{"compound": "CsSmSe2", "space_group": "R-3m", "method": "r2SCAN+rVV10", "density ρ [g cm⁻³]": 5.49, "decomposition energy (negative if stable) [meV atom⁻¹]": -95}